DFT results

Task: estimate the PBEsol result for Ca lattice sites left vacant at random in Al4Ca [I4/mmm, tetragonal] (defect-to-lattice-site ratio 6.0:100, corresponding to 30% of the calcium positions) (remark: a cell changed shape, which a film might not allow).
Answer: typical Ca–Ca nearest-neighbor distance 4.17 Å, typical separation of Ca from its nearest Al neighbour 3.22 Å and typical Al–Al nearest-neighbor distance 2.58 Å